Relaxed structures from a DFT study of these cases:
- H2 adsorbed on Si(100)-(2×1), with one H on each dimer atom, carrying the product of Si-H* + Ru(C6H6)(chd) → Si-Ru(C6H6)(chd·H)*
- the reaction Ru(C6H6)(chd·H)* + H2 → Ru(chd·H)(H2)* + C6H6 (with the co-reactant's H-H bond parted) on Si(100)-(2×1), with one H on each dimer atom, carrying the product of Si-H* + Ru(C6H6)(chd) → Si-Ru(C6H6)(chd·H)*
- the reaction Ru(C6H6)(chd·H)* + H2 → RuH(C6H6)* + chd·H2 on Si(100)-(2×1), with one H on each dimer atom, carrying the product of Si-H* + Ru(C6H6)(chd) → Si-Ru(C6H6)(chd·H)*

They can include metastable forms and reference structures, such as a clean host or a free molecule. Learned potentials proposed many of the starting structures, and made any amorphous part.

A slab (C12H38RuSi56), relaxed in r2SCAN+rVV10 with the first 32 atoms held:
107
Lattice="10.8715 0 0 0 10.8715 0 0 0 30" pbc="T T F"
H 0.806 0.806 6.006
H 6.239 0.804 6
H 1.912 1.912 6.006
H 7.35 1.914 6
H 3.524 3.524 6.006
H 8.957 3.522 6
H 4.63 4.63 6.006
H 10.068 4.632 6
H 0.804 6.239 6
H 6.242 6.242 6.006
H 7.348 7.348 6.006
H 1.914 7.35 6
H 3.522 8.957 6
H 8.959 8.959 6.006
H 4.632 10.068 6
H 10.066 10.066 6.006
Si 0 0 6.928
Si 5.436 0 6.928
Si 2.718 2.718 6.928
Si 8.154 2.718 6.928
Si 0 5.436 6.928
Si 5.436 5.436 6.928
Si 2.718 8.154 6.928
Si 8.154 8.154 6.928
Si 4.077 1.359 8.287
Si 9.513 1.359 8.287
Si 1.359 4.077 8.287
Si 6.795 4.077 8.287
Si 4.077 6.795 8.287
Si 9.513 6.795 8.287
Si 1.359 9.513 8.287
Si 6.795 9.513 8.287
Si 8.13 0.024 9.647
Si 10.843 2.74 9.638
Si 8.172 5.408 9.649
Si 2.696 5.458 9.637
Si 0.022 8.132 9.64
Si 5.414 8.183 9.638
Si 2.745 10.853 9.649
Si 5.466 2.688 9.651
Si 1.347 1.361 10.914
Si 4.077 4.078 10.911
Si 6.793 6.807 10.914
Si 9.513 9.513 10.917
Si 6.802 1.353 11.107
Si 9.488 4.042 11.088
Si 1.361 6.794 11.07
Si 4.112 9.538 11.088
Si 10.859 0.007 12.236
Si 2.708 2.722 12.219
Si 5.433 5.446 12.22
Si 8.147 8.167 12.234
Si 10.851 5.416 12.437
Si 2.738 8.175 12.437
Si 8.163 2.67 12.546
Si 5.485 10.863 12.544
Si 3.997 1.464 13.725
Si 1.392 3.998 13.689
Si 6.691 4.158 13.728
Si 4.156 6.762 13.688
Si 9.432 6.844 13.666
Si 1.31 9.593 13.669
Si 9.579 1.168 13.824
Si 6.986 9.448 13.822
Si 2.217 0.505 14.923
H 6.906 1.264 14.919
Si 0.507 2.202 14.939
Si 4.807 3.346 14.917
Si 3.13 5.024 14.871
Si 7.649 5.941 14.924
Si 5.952 7.649 14.937
Si 10.46 8.564 14.868
Si 8.766 10.259 15.28
C 6.825 1.33 15.996
H 8.359 2.862 16.146
H 0.205 7.942 16.067
H 5.325 10.63 16.106
H 2.616 0.118 16.313
H 0.174 2.592 16.346
H 2.763 5.392 16.274
H 8.039 5.55 16.316
H 5.562 7.983 16.345
H 5.035 3.111 16.369
C 5.925 0.466 16.664
C 7.659 2.238 16.686
H 0.272 10.017 17.03
H 9.057 7.896 17.096
Ru 7.969 0.193 17.498
H 0.452 7.786 18.047
C 5.841 0.542 18.071
C 7.562 2.297 18.094
C 0.097 9.927 18.104
C 9.179 8.106 18.161
C 10.62 8.491 18.497
C 9.897 0.011 18.592
C 8.221 9.177 18.647
H 1.047 10.206 18.575
H 5.178 10.748 18.61
H 8.208 2.963 18.653
H 8.933 7.168 18.672
C 6.611 1.499 18.772
H 10.257 0.978 18.935
H 7.273 8.812 19.035
C 8.783 10.323 19.283
H 10.738 8.409 19.584
H 6.552 1.542 19.853
H 8.318 10.809 20.133

A slab (C12H40RuSi56), relaxed in r2SCAN+rVV10 with the first 32 atoms held:
109
Lattice="10.8715 0 0 0 10.8715 0 0 0 30" pbc="T T F"
H 0.806 0.806 6.006
H 6.239 0.804 6
H 1.912 1.912 6.006
H 7.35 1.914 6
H 3.524 3.524 6.006
H 8.957 3.522 6
H 4.63 4.63 6.006
H 10.068 4.632 6
H 0.804 6.239 6
H 6.242 6.242 6.006
H 7.348 7.348 6.006
H 1.914 7.35 6
H 3.522 8.957 6
H 8.959 8.959 6.006
H 4.632 10.068 6
H 10.066 10.066 6.006
Si 0 0 6.928
Si 5.436 0 6.928
Si 2.718 2.718 6.928
Si 8.154 2.718 6.928
Si 0 5.436 6.928
Si 5.436 5.436 6.928
Si 2.718 8.154 6.928
Si 8.154 8.154 6.928
Si 4.077 1.359 8.287
Si 9.513 1.359 8.287
Si 1.359 4.077 8.287
Si 6.795 4.077 8.287
Si 4.077 6.795 8.287
Si 9.513 6.795 8.287
Si 1.359 9.513 8.287
Si 6.795 9.513 8.287
Si 8.13 0.024 9.647
Si 10.842 2.74 9.638
Si 8.172 5.408 9.649
Si 2.696 5.458 9.637
Si 0.022 8.132 9.64
Si 5.415 8.183 9.638
Si 2.745 10.853 9.649
Si 5.466 2.688 9.652
Si 1.347 1.361 10.913
Si 4.077 4.077 10.912
Si 6.794 6.806 10.914
Si 9.513 9.513 10.916
Si 6.802 1.352 11.107
Si 9.488 4.042 11.088
Si 1.361 6.794 11.07
Si 4.112 9.537 11.087
Si 10.858 0.007 12.235
Si 2.707 2.722 12.219
Si 5.432 5.446 12.221
Si 8.148 8.166 12.234
Si 10.851 5.416 12.437
Si 2.739 8.175 12.438
Si 8.162 2.67 12.545
Si 5.484 10.863 12.544
Si 3.995 1.463 13.725
Si 1.392 3.998 13.689
Si 6.691 4.157 13.728
Si 4.157 6.763 13.691
Si 9.433 6.845 13.667
Si 1.309 9.594 13.666
Si 9.578 1.168 13.823
Si 6.987 9.447 13.82
Si 2.213 0.505 14.924
H 6.894 1.257 14.915
Si 0.506 2.202 14.938
Si 4.806 3.344 14.917
Si 3.131 5.024 14.872
Si 7.651 5.939 14.924
Si 5.954 7.649 14.939
Si 10.461 8.566 14.868
Si 8.765 10.258 15.279
C 6.82 1.329 15.993
H 8.383 2.835 16.127
H 0.211 7.949 16.067
H 5.292 10.659 16.118
H 2.606 0.115 16.315
H 0.172 2.592 16.346
H 2.763 5.39 16.275
H 8.048 5.541 16.311
H 5.563 7.991 16.344
H 5.033 3.106 16.367
C 5.908 0.486 16.668
C 7.674 2.228 16.674
H 9.006 7.88 17.029
H 0.249 9.972 17.099
Ru 7.949 0.179 17.496
H 5.22 5.51 17.996
H 0.365 7.706 18.05
C 5.836 0.571 18.076
C 7.584 2.3 18.081
C 9.094 8.055 18.104
H 5.93 5.386 18.179
C 0.038 9.85 18.163
C 10.529 8.407 18.499
H 8.242 2.961 18.632
H 8.818 7.104 18.575
C 8.135 9.123 18.59
H 5.167 10.79 18.624
C 9.836 10.804 18.647
H 0.976 10.099 18.675
C 6.624 1.522 18.768
H 7.169 8.76 18.931
H 10.196 0.882 19.035
C 8.691 10.239 19.282
H 10.61 8.29 19.586
H 6.571 1.572 19.849
H 8.201 10.705 20.13

A slab (C12H38RuSi56), relaxed in r2SCAN+rVV10 with the first 32 atoms held:
107
Lattice="10.8715 0 0 0 10.8715 0 0 0 30" pbc="T T F"
H 0.806 0.806 6.006
H 6.239 0.804 6
H 1.912 1.912 6.006
H 7.35 1.914 6
H 3.524 3.524 6.006
H 8.957 3.522 6
H 4.63 4.63 6.006
H 10.068 4.632 6
H 0.804 6.239 6
H 6.242 6.242 6.006
H 7.348 7.348 6.006
H 1.914 7.35 6
H 3.522 8.957 6
H 8.959 8.959 6.006
H 4.632 10.068 6
H 10.066 10.066 6.006
Si 0 0 6.928
Si 5.436 0 6.928
Si 2.718 2.718 6.928
Si 8.154 2.718 6.928
Si 0 5.436 6.928
Si 5.436 5.436 6.928
Si 2.718 8.154 6.928
Si 8.154 8.154 6.928
Si 4.077 1.359 8.287
Si 9.513 1.359 8.287
Si 1.359 4.077 8.287
Si 6.795 4.077 8.287
Si 4.077 6.795 8.287
Si 9.513 6.795 8.287
Si 1.359 9.513 8.287
Si 6.795 9.513 8.287
Si 8.131 0.025 9.647
Si 5.466 2.689 9.647
Si 10.845 2.736 9.642
Si 8.173 5.411 9.646
Si 2.698 5.459 9.64
Si 0.022 8.135 9.64
Si 5.409 8.182 9.64
Si 2.743 10.851 9.648
Si 1.349 1.352 10.922
Si 4.082 4.076 10.911
Si 6.788 6.802 10.912
Si 9.515 9.517 10.919
Si 6.798 1.354 11.1
Si 9.494 4.052 11.082
Si 1.363 6.801 11.072
Si 4.098 9.531 11.088
Si 2.717 2.717 12.216
Si 5.44 5.436 12.229
Si 8.139 8.17 12.223
Si 10.864 10.869 12.255
Si 10.859 5.425 12.436
Si 8.157 2.687 12.525
Si 2.731 8.172 12.46
Si 5.468 10.864 12.527
Si 3.995 1.451 13.727
Si 1.416 4.011 13.677
Si 6.701 4.146 13.74
Si 4.162 6.749 13.697
Si 9.424 6.851 13.656
Si 1.299 9.581 13.72
Si 9.579 1.221 13.794
Si 6.961 9.461 13.791
Si 2.207 0.52 14.942
Si 0.51 2.234 14.92
Si 4.839 3.302 14.929
Si 3.164 4.996 14.888
Si 7.659 5.94 14.923
Si 5.964 7.646 14.926
Si 10.397 8.579 14.89
H 6.901 1.253 15.144
Si 8.737 10.327 15.19
C 6.817 1.145 16.221
H 10.855 7.959 16.165
H 5.41 10.339 16.201
H 2.598 0.163 16.342
H 0.174 2.675 16.308
H 2.78 5.364 16.286
H 8.063 5.585 16.322
H 5.578 7.966 16.339
H 5.096 3.022 16.368
H 8.298 2.642 16.74
C 5.926 0.209 16.798
H 0.488 9.672 17.146
C 7.542 1.981 17.156
Ru 8.045 10.812 17.464
H 8.455 8.857 17.674
H 10.584 1.144 17.792
C 10.105 0.234 18.136
C 5.858 0.232 18.207
H 10.593 7.754 18.234
C 0.139 9.89 18.155
C 6.803 2.43 18.347
H 6.908 3.443 18.717
H 1.04 10.139 18.73
H 5.328 10.296 18.702
C 10.322 8.665 18.77
C 8.799 8.847 18.775
C 5.973 1.527 18.892
C 9.191 0.37 19.236
H 8.262 7.983 19.169
C 8.415 10.107 19.496
H 8.966 1.314 19.72
H 5.361 1.729 19.763
H 10.634 8.536 19.81
H 7.654 10.094 20.264

A slab (C6H30RuSi56), relaxed in r2SCAN+rVV10 with the first 32 atoms held:
93
Lattice="10.8715 0 0 0 10.8715 0 0 0 30" pbc="T T F"
H 0.806 0.806 6.006
H 6.239 0.804 6
H 1.912 1.912 6.006
H 7.35 1.914 6
H 3.524 3.524 6.006
H 8.957 3.522 6
H 4.63 4.63 6.006
H 10.068 4.632 6
H 0.804 6.239 6
H 6.242 6.242 6.006
H 7.348 7.348 6.006
H 1.914 7.35 6
H 3.522 8.957 6
H 8.959 8.959 6.006
H 4.632 10.068 6
H 10.066 10.066 6.006
Si 0 0 6.928
Si 5.436 0 6.928
Si 2.718 2.718 6.928
Si 8.154 2.718 6.928
Si 0 5.436 6.928
Si 5.436 5.436 6.928
Si 2.718 8.154 6.928
Si 8.154 8.154 6.928
Si 4.077 1.359 8.287
Si 9.513 1.359 8.287
Si 1.359 4.077 8.287
Si 6.795 4.077 8.287
Si 4.077 6.795 8.287
Si 9.513 6.795 8.287
Si 1.359 9.513 8.287
Si 6.795 9.513 8.287
Si 5.463 2.693 9.644
Si 10.849 2.74 9.639
Si 8.178 5.41 9.638
Si 2.693 5.462 9.645
Si 5.411 8.177 9.637
Si 2.74 10.849 9.64
Si 8.137 0.019 9.652
Si 0.017 8.139 9.651
Si 1.355 1.355 10.911
Si 4.08 4.078 10.913
Si 6.793 6.793 10.902
Si 9.512 9.514 10.949
Si 6.798 1.359 11.089
Si 9.512 4.073 11.078
Si 1.356 6.801 11.086
Si 4.077 9.514 11.076
Si 2.719 2.716 12.218
Si 5.439 5.438 12.225
Si 8.134 8.142 12.241
Si 0.005 0.012 12.263
Si 8.161 2.719 12.491
Si 10.865 5.434 12.477
Si 2.725 8.158 12.483
Si 5.435 10.865 12.482
Si 4.006 1.442 13.713
Si 1.442 4.006 13.704
Si 6.724 4.162 13.721
Si 4.158 6.719 13.718
Si 9.424 6.852 13.727
Si 6.857 9.435 13.735
Si 1.316 9.6 13.746
Si 9.577 1.287 13.761
Si 10.309 8.719 14.823
Si 0.517 2.232 14.934
Si 4.932 3.231 14.929
Si 3.225 4.93 14.928
Si 8.657 10.336 14.931
Si 2.224 0.532 14.95
Si 7.636 5.946 14.961
Si 5.932 7.646 14.955
H 0.178 2.658 16.329
H 5.303 2.85 16.328
H 2.842 5.303 16.326
H 5.533 8.012 16.349
H 2.615 0.169 16.35
H 8.009 5.55 16.355
H 10.381 8.239 16.424
H 8.247 8.543 16.618
Ru 9.426 9.529 17.058
H 9.187 1.605 17.555
H 0.675 0.824 17.771
C 9.399 0.656 18.03
C 10.736 0.219 18.153
H 7.306 0.194 18.417
C 8.329 10.729 18.519
H 1.133 9.423 18.679
C 0.119 9.803 18.674
C 8.614 9.469 19.113
C 9.942 9.009 19.211
H 7.799 8.845 19.455
H 10.154 8.033 19.625

A slab (C12H40RuSi56), relaxed in r2SCAN+rVV10 with the first 32 atoms held:
109
Lattice="10.8715 0 0 0 10.8715 0 0 0 30" pbc="T T F"
H 0.806 0.806 6.006
H 6.239 0.804 6
H 1.912 1.912 6.006
H 7.35 1.914 6
H 3.524 3.524 6.006
H 8.957 3.522 6
H 4.63 4.63 6.006
H 10.068 4.632 6
H 0.804 6.239 6
H 6.242 6.242 6.006
H 7.348 7.348 6.006
H 1.914 7.35 6
H 3.522 8.957 6
H 8.959 8.959 6.006
H 4.632 10.068 6
H 10.066 10.066 6.006
Si 0 0 6.928
Si 5.436 0 6.928
Si 2.718 2.718 6.928
Si 8.154 2.718 6.928
Si 0 5.436 6.928
Si 5.436 5.436 6.928
Si 2.718 8.154 6.928
Si 8.154 8.154 6.928
Si 4.077 1.359 8.287
Si 9.513 1.359 8.287
Si 1.359 4.077 8.287
Si 6.795 4.077 8.287
Si 4.077 6.795 8.287
Si 9.513 6.795 8.287
Si 1.359 9.513 8.287
Si 6.795 9.513 8.287
Si 8.13 0.024 9.647
Si 10.842 2.741 9.638
Si 8.173 5.409 9.649
Si 2.695 5.458 9.637
Si 0.021 8.132 9.64
Si 5.415 8.183 9.638
Si 2.746 10.854 9.649
Si 5.465 2.689 9.651
Si 1.348 1.362 10.913
Si 4.075 4.077 10.911
Si 6.795 6.807 10.915
Si 9.512 9.511 10.917
Si 6.803 1.354 11.106
Si 9.489 4.043 11.089
Si 1.358 6.792 11.071
Si 4.112 9.538 11.086
Si 10.859 0.008 12.231
Si 2.706 2.724 12.222
Si 5.431 5.447 12.218
Si 8.148 8.166 12.239
Si 10.849 5.416 12.443
Si 2.736 8.174 12.432
Si 8.163 2.671 12.544
Si 5.486 10.864 12.542
Si 3.999 1.463 13.724
Si 1.391 3.998 13.695
Si 6.689 4.159 13.725
Si 4.153 6.763 13.685
Si 9.432 6.844 13.677
Si 1.31 9.592 13.661
Si 9.579 1.167 13.82
Si 6.986 9.451 13.822
Si 2.219 0.499 14.918
H 6.901 1.266 14.917
Si 0.511 2.192 14.938
Si 4.808 3.347 14.916
Si 3.132 5.025 14.871
Si 7.637 5.945 14.925
Si 5.945 7.654 14.934
Si 10.463 8.57 14.868
Si 8.768 10.262 15.278
C 6.83 1.339 15.995
H 8.384 2.857 16.124
H 0.217 7.964 16.069
H 5.312 10.66 16.127
H 2.614 0.109 16.309
H 2.773 5.394 16.276
H 8.001 5.553 16.322
H 5.554 7.987 16.341
H 0.18 2.561 16.35
H 5.039 3.116 16.368
C 5.926 0.491 16.675
C 7.681 2.244 16.672
H 0.123 5.06 16.928
H 10.414 5.508 17.056
H 9.05 7.895 17.07
H 0.272 10.015 17.059
Ru 7.973 0.199 17.497
H 0.432 7.769 18.049
C 5.857 0.577 18.083
C 7.595 2.315 18.08
C 9.158 8.095 18.138
C 0.083 9.91 18.13
C 10.597 8.47 18.498
H 8.253 2.98 18.628
H 8.901 7.152 18.637
C 8.197 9.163 18.621
H 1.028 10.178 18.617
H 5.192 10.794 18.633
C 9.881 10.862 18.618
C 6.642 1.532 18.771
H 10.239 0.95 18.981
H 7.24 8.798 18.986
C 8.753 10.297 19.283
H 10.699 8.374 19.586
H 6.592 1.583 19.852
H 8.275 10.772 20.131

A slab (C12H38RuSi56), relaxed in r2SCAN+rVV10 with the first 32 atoms held:
107
Lattice="10.8715 0 0 0 10.8715 0 0 0 30" pbc="T T F"
H 0.806 0.806 6.006
H 6.239 0.804 6
H 1.912 1.912 6.006
H 7.35 1.914 6
H 3.524 3.524 6.006
H 8.957 3.522 6
H 4.63 4.63 6.006
H 10.068 4.632 6
H 0.804 6.239 6
H 6.242 6.242 6.006
H 7.348 7.348 6.006
H 1.914 7.35 6
H 3.522 8.957 6
H 8.959 8.959 6.006
H 4.632 10.068 6
H 10.066 10.066 6.006
Si 0 0 6.928
Si 5.436 0 6.928
Si 2.718 2.718 6.928
Si 8.154 2.718 6.928
Si 0 5.436 6.928
Si 5.436 5.436 6.928
Si 2.718 8.154 6.928
Si 8.154 8.154 6.928
Si 4.077 1.359 8.287
Si 9.513 1.359 8.287
Si 1.359 4.077 8.287
Si 6.795 4.077 8.287
Si 4.077 6.795 8.287
Si 9.513 6.795 8.287
Si 1.359 9.513 8.287
Si 6.795 9.513 8.287
Si 8.13 0.024 9.647
Si 10.843 2.74 9.638
Si 8.172 5.409 9.649
Si 2.696 5.458 9.637
Si 0.022 8.132 9.64
Si 5.414 8.183 9.638
Si 2.745 10.853 9.649
Si 5.466 2.688 9.651
Si 1.347 1.361 10.914
Si 4.077 4.078 10.911
Si 6.793 6.807 10.914
Si 9.513 9.513 10.917
Si 6.802 1.353 11.107
Si 9.488 4.042 11.088
Si 1.36 6.794 11.07
Si 4.112 9.538 11.088
Si 10.859 0.007 12.236
Si 2.708 2.723 12.219
Si 5.432 5.447 12.22
Si 8.146 8.168 12.235
Si 10.851 5.416 12.437
Si 2.738 8.175 12.437
Si 8.163 2.67 12.545
Si 5.484 10.863 12.544
Si 3.997 1.464 13.725
Si 1.392 3.998 13.689
Si 6.691 4.158 13.728
Si 4.156 6.762 13.689
Si 9.431 6.845 13.666
Si 1.31 9.593 13.669
Si 9.579 1.168 13.823
Si 6.986 9.448 13.823
Si 2.216 0.506 14.923
H 6.9 1.262 14.919
Si 0.507 2.202 14.939
Si 4.806 3.347 14.917
Si 3.13 5.025 14.871
Si 7.649 5.941 14.924
Si 5.952 7.649 14.938
Si 10.459 8.564 14.868
Si 8.767 10.259 15.279
C 6.825 1.332 15.997
H 8.365 2.861 16.132
H 0.204 7.942 16.067
H 5.318 10.64 16.121
H 2.614 0.118 16.314
H 0.173 2.592 16.346
H 2.762 5.392 16.274
H 8.039 5.549 16.316
H 5.562 7.983 16.345
H 5.036 3.113 16.369
C 5.925 0.475 16.672
C 7.665 2.241 16.678
H 0.271 10.01 17.036
H 9.047 7.897 17.091
Ru 7.971 0.196 17.499
H 0.439 7.776 18.049
C 5.848 0.559 18.08
C 7.577 2.306 18.087
C 0.092 9.918 18.11
C 9.167 8.104 18.157
C 10.609 8.482 18.498
C 9.895 0.004 18.597
H 8.228 2.973 18.639
C 8.212 9.177 18.643
H 1.042 10.192 18.585
H 5.185 10.77 18.625
H 8.915 7.165 18.665
C 6.625 1.516 18.773
H 10.257 0.97 18.943
H 7.261 8.816 19.026
C 8.777 10.319 19.284
H 10.723 8.398 19.585
H 6.572 1.564 19.854
H 8.31 10.805 20.133

A slab (C6H34RuSi56), relaxed in r2SCAN+rVV10 with the first 32 atoms held:
97
Lattice="10.8715 0 0 0 10.8715 0 0 0 30" pbc="T T F"
H 0.806 0.806 6.006
H 6.239 0.804 6
H 1.912 1.912 6.006
H 7.35 1.914 6
H 3.524 3.524 6.006
H 8.957 3.522 6
H 4.63 4.63 6.006
H 10.068 4.632 6
H 0.804 6.239 6
H 6.242 6.242 6.006
H 7.348 7.348 6.006
H 1.914 7.35 6
H 3.522 8.957 6
H 8.959 8.959 6.006
H 4.632 10.068 6
H 10.066 10.066 6.006
Si 0 0 6.928
Si 5.436 0 6.928
Si 2.718 2.718 6.928
Si 8.154 2.718 6.928
Si 0 5.436 6.928
Si 5.436 5.436 6.928
Si 2.718 8.154 6.928
Si 8.154 8.154 6.928
Si 4.077 1.359 8.287
Si 9.513 1.359 8.287
Si 1.359 4.077 8.287
Si 6.795 4.077 8.287
Si 4.077 6.795 8.287
Si 9.513 6.795 8.287
Si 1.359 9.513 8.287
Si 6.795 9.513 8.287
Si 8.136 0.014 9.648
Si 5.456 2.709 9.637
Si 10.85 2.738 9.642
Si 8.182 5.404 9.634
Si 2.694 5.462 9.647
Si 5.418 8.172 9.641
Si 2.732 10.85 9.638
Si 0.017 8.14 9.66
Si 1.345 1.348 10.924
Si 4.074 4.081 10.926
Si 6.789 6.766 10.905
Si 9.482 9.493 10.961
Si 6.799 1.375 11.055
Si 9.519 4.077 11.079
Si 1.372 6.805 11.096
Si 4.075 9.518 11.062
Si 2.714 2.711 12.227
Si 5.441 5.437 12.246
Si 10.849 0.004 12.262
Si 8.127 8.083 12.265
Si 5.426 0.029 12.425
Si 8.158 2.716 12.474
Si 0.01 5.431 12.479
Si 2.754 8.164 12.496
Si 6.915 9.532 13.622
Si 4.005 1.434 13.715
Si 1.463 4.018 13.717
Si 6.727 4.136 13.72
Si 9.442 6.835 13.743
Si 1.304 9.595 13.723
Si 9.601 1.339 13.765
Si 4.223 6.762 13.755
Si 8.687 10.353 14.809
Si 2.22 0.517 14.946
Si 4.929 3.224 14.933
Si 3.25 4.956 14.921
Si 10.368 8.664 14.897
Si 0.542 2.249 14.959
Si 7.683 5.878 14.972
Si 5.886 7.454 15.32
H 5.97 10.81 15.415
H 5.217 9.165 15.794
Ru 6.749 9.636 16.102
H 2.608 0.139 16.341
H 5.301 2.841 16.332
H 2.858 5.308 16.321
H 8.135 5.415 16.325
H 10.696 8.33 16.322
H 0.186 2.626 16.362
H 5.302 6.839 16.574
H 8.007 8.344 17.076
H 7.682 1.26 17.245
C 7.64 0.226 17.572
H 9.73 10.562 17.552
H 5.482 0.349 18.043
C 6.373 10.606 18.003
C 7.599 8.457 18.142
C 6.299 9.203 18.147
C 8.899 10.591 18.26
H 5.382 8.705 18.432
H 7.467 7.42 18.456
H 9.62 8.644 18.9
C 8.691 9.216 18.9
H 9.177 0.45 19.029
H 8.366 9.322 19.938
